DFT (PBEsol) run on rutile SnO2 [P42/mnm], interstitial Mg (Mg(i)) diffusion, path: the lowest for long-range travel along one line, charge +2 (remark: not checked against measurements) finished: ΔP_iso, saddle minus orientation-averaged ground state, positive when expanding the crystal = 2.4 eV